DFT results

Within MACE-MPA-0 (machine-learned potential), rhombohedral ordered InP0.8As0.2 (space group R-3m) (remark: without LO-TO splitting) is found to have a maximum zone-center phonon frequency (no LO-TO splitting) of 237 cm^-1.
Within LDA, Ta (space group Im-3m) (+1.12% shear strain between [001] and [110]) is found to have a calculated band gap of 0.0 eV. In the lab, unstrained Ta (Im-3m) shows a band gap of 0 eV (a metal, no gap).
Te (space group R-3) (at 1.5 GPa) was studied in LDA (remark: doubtful: the gap is so narrow that the bands may be inverted), where its direction-averaged hole mass mh (harmonic mean) equals 0.152 m₀. In experiments on Te (P3121) at ambient pressure, the hole mass is 0.19 m_e (density-of-states).
Within LDA, VTe2 (space group P63mc) (at 0.5 GPa) is found to have a calculated band gap of 0.0 eV.
hexagonal BiAlBa6Sb (space group P-6) was studied in LDA, where its N(E) within ~0.2 eV of EF equals 1.009 states/eV per atom.
Within HSE03, trigonal WTa2S2Se4 (space group P3m1) is found to have a calculated band gap of 0.0 eV.
monoclinic TiSnVS6 (space group Cm) was studied in r2SCAN+D3(BJ), where its calculated band gap equals 0.0 eV.
tetragonal MnCuRbTe2 (space group I-4m2) (-1.2% uniaxial strain along [001]) was studied in PBEsol+DMFT, where its maximum long-time d-shell magnetic moment in the paramagnetic phase equals 4.763 Bohr magnetons and its maximum equal-time d-shell moment equals 4.789 Bohr magnetons.
Within HSE06, Mn5Ga2Al (space group I4/mmm) (remark: not the ground state) is found to have a N(E) within ~0.2 eV of EF of 0.433 states/eV per atom, a DOS spin polarization near EF of -34.98 % and a largest atomic spin magnetic moment of 3.459 Bohr magnetons.
rhombohedral Ni2Co7Y3 (space group R-3m) was studied in BEEF-vdW, where its N(E) within ~0.4 eV of EF equals 1.173 states/eV per atom, its DOS spin polarization near EF equals -53.35 % and its largest atomic spin magnetic moment equals 1.239 Bohr magnetons.
monoclinic Mn6S4SeTe (space group Cm) (+1.5% uniaxial strain along [001], other dimensions held) was studied in r2SCAN (remark: not the ground state), where its magnetic moment per atom equals 2.5 Bohr magnetons per atom.
Within r2SCAN+D3(BJ), Hg4Se3S (space group Pm) (remark: doubtful: the cells may differ in a second way, such as a distortion that only some of them made, so their differences needn't come from the stated change) is found to have a reflectivity at 589 nm of 30.14 %.
hexagonal ordered Ba0.5Sr0.5Si2 (space group P6/mmm) was studied in LDA, where its calculated band gap equals 0.0 eV.
Within HSE06, cubic Mo (space group Im-3m) is found to have a N(E) within ~0.2 eV of EF of 0.434 states/eV per atom and an average electron speed at the Fermi level of 9.734 10⁵ m/s.
Within r2SCAN+rVV10, monoclinic TiH4 (space group C2/c) (at 2 GPa) is found to have a N(E) within ~0.2 eV of EF of 0.069 states/eV per atom.
orthorhombic RbAsS3 (space group Immm) was studied in mBJ, where its direction-averaged hole mass mh (harmonic mean) equals 1.569 m₀.
Within PBEsol, orthorhombic MoV3Ge8 (space group Immm) is found to have a N(E) within ~0.4 eV of EF of 0.427 states/eV per atom.
Within LDA (VWN), orthorhombic ordered Sc0.6In0.4N (space group Immm) is found to have a direction-averaged hole mass mh (harmonic mean) of 0.543 m₀.
Within GW (G0W0@r2SCAN), tetragonal CdBaAsF (space group P4/nmm) is found to have a calculated lowest direct band-gap energy E_dir of 1.774 eV.
hexagonal LaSH (space group P-6m2) was studied in r2SCAN, where its C13 equals 33.26 GPa, its C33 equals 172.3 GPa, its C44 equals 43.51 GPa, its νH equals 0.236, its longitudinal sound velocity vl (polycrystalline) equals 5.453 km s⁻¹ and its transverse elastic wave velocity in the polycrystal equals 3.206 km s⁻¹.
Within PET-OMat-S (machine-learned potential), monoclinic Cu2SiSe3 (space group Cc) (-1.6% biaxial strain in the (010) plane) is found to have an atomic volume of 21 Å^3/atom.
rhombohedral Sn7S3SeTe3 (space group R3m) was studied in SevenNet-0 (machine-learned potential), where its atomic volume equals 29 Å^3/atom.
monoclinic C12H16CdN2S8 (space group C2/m) (+1.6% biaxial strain in the (010) plane) was studied in DSH, where its calculated lowest direct band-gap energy E_dir equals 3.692 eV.
Cr4ZrSe8 (space group P-3m1) was studied in OFR2, where its N(E) within ~0.4 eV of EF equals 0.356 states/eV per atom, its DOS spin polarization near EF equals 57.33 % and its largest atomic spin magnetic moment equals 2.885 Bohr magnetons.
Within MS0, tetragonal HgLiTlTe2 (space group I-4m2) is found to have a formation energy from the elements of -0.5 eV per atom.
trigonal Ge3Cl2Br4 (space group P-3m1) (+3.6% biaxial strain in the (0001) plane, other dimensions held) was studied in GLLB-SC, where its calculated band gap equals 3.7 eV.
Within DD-r2SCANH, cubic WBa3O6 (space group Fm-3m) is found to have a calculated band gap of 4.9 eV.
MoSe2 (space group P21/m) was studied in PBEsol+DMFT, where its maximum long-time d-shell magnetic moment in the paramagnetic phase equals 0.061 Bohr magnetons, its maximum equal-time d-shell moment equals 1.734 Bohr magnetons and its effective mass enhancement equals 1.063.
Within PBEsol+U, CrGaF6 (space group P3) is found to have a largest atomic spin magnetic moment of 2.944 Bohr magnetons.
Cs2AgSbF6 (space group Fm-3m) was studied in HSE06, where its calculated band gap equals 3.7 eV.
Within PBEsol, cubic IrCa8 (space group Fm-3m) is found to have a formation energy from the elements of -0.1 eV per atom.
Within HSE06, HfTi2Zn3 (space group P4/mmm) is found to have a minimum optical phonon frequency ω_min at the Γ point (imaginary modes negative) of 100.3 cm^-1.